First-principles data

Formula  Symmetry  System  Functional  Remark  Result
silicon dioxide  P6222  (10-10) biaxial strain, ε = +3%  DFT (PBEsol)  doubtful  hole eff. mass (directional harmonic avg.) 2.419 mₑ
Zn4CdMgS6  R3m  -  DFT (LDA)  -  hole eff. mass (directional harmonic avg.) 0.547 mₑ
AlB3N4  Pm  +1% uniaxial strain along [100]  GFN1-xTB (tight binding)  doubtful  hole eff. mass (directional harmonic avg.) 1.337 mₑ
Al5InP2As4  Pmm2  (010) biaxial strain, ε = +2.4%  DFT (r2SCAN)  -  hole eff. mass (directional harmonic avg.) 0.268 mₑ
half-Heusler NiHfSi  -  -  PW91  -  hole eff. mass (directional harmonic avg.) 0.687 mₑ
B2NP  P3m1  -  DFT (PBE)  -  hole eff. mass (directional harmonic avg.) 0.320 mₑ; arithmetic mean of the Voigt and Reuss shear moduli 185.3 GPa; polycrystalline Young's modulus (Hill) 431.4 GPa; single-crystal elastic constant C11 444.1 GPa; single-crystal elastic constant C12 94.22 GPa
YTaO4  Cmmm  -  WC  -  hole eff. mass (directional harmonic avg.) 2.278 mₑ
In2B3N5  Fmm2  at 1 GPa  SCAN  doubtful  hole eff. mass (directional harmonic avg.) 1.055 mₑ